DFT results

We ran DFT (r2SCAN) on Ca2MgSc2HfO8 (P21/c, monoclinic) and found that its magnetization M is 0.0 μ_B/atom.
We ran DFT (r2SCAN) on CaScHf3N5 (P63mc, hexagonal) and found that its incompressibility is 216 GPa.
When a (01-12) slab of AlW(PO4)3 (R-3, rhombohedral) is calculated with DFT (r2SCAN), the ionization energy is 8.1 eV.
When Y2CoMnO6 (Cm, monoclinic) is calculated with hybrid DFT (HSE06), the computed band-gap energy is 2.4 eV.